With r2SCAN+rVV10, we obtain for an isolated slab with 5 metal-atom layers built from bulk Fm-3m ZrO₂ in the (111) orientation (at -3% biaxial strain, bare, held to its symmetry) (remark: not checked against measurements; keeps its phase only while its symmetry is held) a surface stress along the cell's 6.97 Å edge (positive if tensile) of 5.90 N/m, a surface stress perpendicular to the cell's 6.97 Å edge (positive if tensile) of 5.89 N/m and a magnitude of the shear surface stress along the cell's 6.97 Å edge of 0.01 N/m.